Calculated properties

Compound & System & Theory & Shortest Ar-Mo distance from the solute [Å] & Q$_{Bader}$(Ar solute) [e] & Atomic volume of the Ar solute (Voronoi) [Å3] \\
\hline
Ar at the Σ5 (310)/[001] symmetric tilt GB in body-centred cubic Mo & most stable site, solute coverage of 1 atom per 0.78 nm² & DFT (r2SCAN) & 2.63 & -0.25 & 18.7 \\